Calculated properties

Q: What does LDA give for the alpha-IrV (1 0 0) surface (11.5 Å film)?
A: The calculated electronic band gap is 0.0 eV.

Q: What does HSE06 give for a Bi-on-P substitution (next to 3 Nb and 3 Ti) in C2Nb3P2Ti in P3m1 (1 in 8)?
A: The electronic DOS in a window of about ±0.4 eV centered on the Fermi energy is 0.235 states/eV per atom.

Q: What does MACE-MPA-0 (machine-learned potential) give for WReS4 in P-1 (remark: doubtful: it includes the strain energy of another functional's geometry)?
A: The formation energy is -0.6 eV per atom.

Q: What does r2SCAN give for a K-on-Zr substitution in reidite (O4SiZr) in I41/a (1 in 4)?
A: The substitutional energy is 13.3 eV.